First-principles data

Q: What does r²SCAN give for LiMgPd (Cmmm, no. 65)?
A: The density is 4.81 g/cm³, the energy above competing phases is 9 meV/atom, the cohesive energy is 2.94 eV/atom and the states at Fermi level is 0.30 per eV per atom.

Q: What does r²SCAN give for CsLiO4W (P31c, no. 159)?
A: The electron self-trapping energy is 1.04 eV, the depth of the self-trapped electron's level is 2.60 eV and the depth of the level of an electron self-trapped on W is 2.60 eV.

Task: estimate the GGA-PBEsol result for CF3/As-functionalized Ge(111) (CF3:As = 2:1, ε = +3%) (remark: counted from the hydrogen-terminated face).
Answer: added surface stress 0.308 N/m

Task: estimate the r²SCAN result for 1T-S2Zr.
Answer: volume 24.0 Å³/atom

Task: estimate the r2SCAN+rVV10 result for the (110) surface of YPtBi (F-43m).
Answer: surface energy 1.31 J/m2

Task: estimate the r2SCAN+rVV10 result for I4MgSn (P-3m1, no. 164).
Answer: density 4.83 g/cm³ and cohesive energy 2.71 eV/atom

Q: What does HSE give for CsPb2AlTe4 (I-42m)?
A: The calculated band gap is 0.86 eV.

Q: What does G0W0 from r2SCAN give for TlAs4O6I (P6/mmm)?
A: The calculated band gap by G0W0 is 4.51 eV.

Q: What does r2SCAN+rVV10 give for BaCa2Te3 (I4/mmm, no. 139)?
A: The formation energy is -1.92 eV/atom.

Q: What does GGA-PBE give for BaSi2 (P6/mmm, no. 191)?
A: The density is 4.24 g/cm³, the cohesive energy is 4.01 eV/atom and the states at Fermi level is 0.67 per eV per atom.
In experiments on BaSi2 (orthorhombic BaSi2 type, Pnma), the density is 3.68 g/cm³.

Task: estimate the r2SCAN+rVV10 result for BrGaSe3Zn2 (P1, no. 1).
Answer: density 5.02 g/cm³ and cohesive energy 3.09 eV/atom

Task: estimate the GGA-PBEsol result for NpBi2 (P21/m).
Answer: energy to lift an f electron into the empty bands, in the Hubbard-I limit 1.5 eV